DFT results

formula; space group; case; functional; remark; surface energy [J/m2]
TaZr3LiN6; C2; (1 1 1) slab; DFT (PBEsol); -; 1.43
Ga3Si6P3N16; P1; (0 1 0) slab; DFT (r2SCAN); may be polar; 2.41
NaCs2P3O9; R3; (3-1-21) slab; DFT (r2SCAN); perhaps lowered by a distortion; 0.28
MgMnSe2; P-4m2; (111) surface; DFT (r2SCAN); -; 0.71
Ga5PtCo4; P4/m; (1 0 0) slab; DFT (r2SCAN); -; 1.61
Sb4O4BrF3; Pc; (010) surface; r2SCAN+rVV10; -; 0.39
antifluorite Mg2Sn; Fm-3m; (110) surface; r2SCAN+rVV10; -; 0.77
CoFe3Si4; P3; (11-20) slab; DFT (PBEsol); -; 2.56